monoclinic Zr2TaSe5Te (Cm, #8); rVV10; energy of formation -1.0 eV per atom
tetragonal Ti2Nb2CN3 (P4mm, #99); r2SCAN; volume 10 Å³ per atom
In6Ga2Bi (C2/m); r2SCAN (remark: doubtful); density of states within about 0.2 eV of the Fermi level 0.414 states/eV per atom
triclinic Y3RhSi3 (P-1, #2); r2SCAN; lattice constant a 4.226 Å; lattice constant b 5.697 Å; lattice constant c 12.86 Å